First-principles data

LDA run on B1 yttrium mononitride, Pt substituting for Y (Pt_{Y}), site fraction 1/16 (remark: doubtful) finished: total spin moment ms of the cell = 0.407 Bohr magnetons, maximum local spin moment = 0.192 Bohr magnetons
WC run on GaAl7N8 (Amm2), neutral Al vacancy (site 3 of 5), 48-atom cell (remark: doubtful) finished: total spin moment ms of the cell = 0.028 Bohr magnetons, maximum local spin moment = 0.003 Bohr magnetons
r2SCAN+rVV10 run on lithium manganese(III) oxide (Fddd), neutral Li on the Mn site (Li_{Mn}), 32 atoms per supercell finished: total spin moment ms of the cell = 4 Bohr magnetons, maximum local spin moment = 3.366 Bohr magnetons
HISS run on Ba2MgRuO6 (Fm-3m), Mn substituting for Ru (Mn_{Ru}), site fraction 1/4 (remark: not the ground state) finished: total spin moment ms of the cell = 7 Bohr magnetons, maximum local spin moment = 2.855 Bohr magnetons
r2SCAN+rVV10 run on ScIn2CrO6 (R3), Ga substituting for In (Ga_{In}) (site 2 of 2), site fraction 1/8 finished: total spin moment ms of the cell = 12 Bohr magnetons, maximum local spin moment = 2.585 Bohr magnetons
LDA run on Al6C3N2 (R-3m), Si substituting for Al (Si_{Al}) (next to 1 C and 3 N), site fraction 1/24 (remark: doubtful) finished: total spin moment ms of the cell = 0.124 Bohr magnetons, maximum local spin moment = 0.018 Bohr magnetons
PBEsol run on TiVO4 (P21/m), P substituting for O (P_{O}) (site 4 of 4), site fraction 1/16 finished: total spin moment ms of the cell = 3 Bohr magnetons, maximum local spin moment = 0.709 Bohr magnetons
PBEsol+SOC run on chalcopyrite AGS, Pt substituting for Ga (Pt_{Ga}), site fraction 1/8 (remark: doubtful: the moment doesn't fit the electron count, so bands are partly filled on this k-mesh) finished: total spin moment ms of the cell = 1.26 Bohr magnetons, maximum local spin moment = 0.424 Bohr magnetons, maximum absolute local orbital moment = 0.275 Bohr magnetons